First-principles data

Compound, Symmetry, Case, Method, Remark, Result
ordered Sc₁.₅Al₀.₅N, P6₃/mmc, "point defect As_N, 1 in 16", r²SCAN, -, DOS within ~0.4 eV of E_F 0.327 states/eV per atom
Au₇AgGa₂Sb₂, I4/mmm, "neutral point defect Vac_Au (12-fold site), 24-atom cell", PBEsol, -, DOS within ~0.4 eV of E_F 0.420 states/eV per atom
TaTi₅C₄Si₂, P3̄m1, "point defect Hf_Ti (site 1 of 3), 1 in 20", r²SCAN, -, DOS within ~0.4 eV of E_F 0.310 states/eV per atom
TaNb₂AlB₈, P6/mmm, "point defect W_Ta, 1 in 4", BEEF-vdW, -, DOS within ~0.4 eV of E_F 0.266 states/eV per atom
Pd₅Se₈, I4̄m2, "neutral point defect Seᵢ, 26-atom cell", PBEsol, -, DOS within ~0.4 eV of E_F 0.440 states/eV per atom
CrCo₄, C2/m, -, r²SCAN, doubtful, DOS within ~0.4 eV of E_F 1.010 states/eV per atom; near-E_F spin polarization -59.23 %; largest local magnetic moment (spin contribution) 2.547 μB
Pd8AgZn2, C2/m, "neutral Pd vacancy (site 2 of 4), 33-atom cell", SOGGA, -, DOS within ~0.4 eV of E_F 0.872 states/eV per atom
Zr2TaWSi2, Pmn21, -, PBEsol, -, DOS within ~0.4 eV of E_F 0.309 states/eV per atom
InCuGa₂O₄, P1̄, "point defect Br_O (site 2 of 4), 1 in 16", HSE12s, -, DOS within ~0.4 eV of E_F 0.069 states/eV per atom
titanium monoxide, P6̄2m, "point defect Rh_Ti (3-fold site), 1 in 18", SOGGA, -, DOS within ~0.4 eV of E_F 0.273 states/eV per atom
LaNiCuGa, R3m, "Pt substituting for Ni, 1 in 8", HISS, -, DOS within ~0.4 eV of E_F 0.509 states/eV per atom
ZrTa₅Ru₈Ga₂, P2/m, -, r²SCAN, -, DOS within ~0.4 eV of E_F 0.675 states/eV per atom; mixing energy relative to Zr₃Ru₄Ga and Ta₃Ru₄Ga in the R3̄m structure -5.817 meV per atom
Sc6GeTe2S3, C2, -, PBEsol, -, DOS within ~0.4 eV of E_F 0.467 states/eV per atom; G_H 48.88 GPa; Young's modulus E in the Hill approximation 123.1 GPa; highest phonon frequency at q = 0 for the cell used in the calculation 325.4 cm⁻¹; mixing energy relative to Sc₆GeS₅ and Sc₆GeTe₅ in the C2/m structure 65.58 meV per atom; Hill-averaged Poisson ratio 0.259
MoSi3C4, P1, -, r2SCAN+SOC, -, DOS within ~0.4 eV of E_F 0.299 states/eV per atom
cubic titanium trifluoride, -, "point defect Mn_Ti, 1 in 8", r²SCAN, -, DOS within ~0.4 eV of E_F 0.346 states/eV per atom; near-E_F spin polarization 99.95 %; net μ_spin per cell 11 μB; largest local magnetic moment (spin contribution) 4.372 μB
SrCo₂GeP, I4mm, "point defect Zn_Ge, 1 in 5", HSE06, -, DOS within ~0.4 eV of E_F 0.256 states/eV per atom
Ti5Pd, P4/mmm, "neutral Ti-on-Pd antisite, 24-atom cell", r²SCAN, -, DOS within ~0.4 eV of E_F 1.409 states/eV per atom
dititanium carbide, I4₁/amd, "point defect Sb_Ti, 1 in 16", PBEsol, -, DOS within ~0.4 eV of E_F 0.582 states/eV per atom
La2Ru2Al, Immm, "neutral Ru vacancy, 35-atom cell", r2SCAN+rVV10, -, DOS within ~0.4 eV of E_F 0.677 states/eV per atom
Ti₆CoS₂, P31m, "neutral point defect Co_Ti (11-fold site), 27-atom cell", r²SCAN, -, DOS within ~0.4 eV of E_F 0.748 states/eV per atom
LaRu₂Zn₂C, P4/mmm, "neutral point defect Vac_Ru, 24-atom cell", r²SCAN, -, DOS within ~0.4 eV of E_F 0.462 states/eV per atom
ordered Hf₀.₆₂₅Zr₀.₃₇₅C, P3m1, "neutral point defect Vac_Zr (site 2 of 3), 48-atom cell", PBEsol, -, DOS within ~0.4 eV of E_F 0.267 states/eV per atom
YPtP, P6̄m2, "point defect Hf_Y, 1 in 12", PBEsol, -, DOS within ~0.4 eV of E_F 0.391 states/eV per atom
Hf3NbC2Si2, P3m1, "neutral Nb-on-Hf antisite (site 1 of 3), 32-atom cell", optB88-vdW, -, DOS within ~0.4 eV of E_F 0.398 states/eV per atom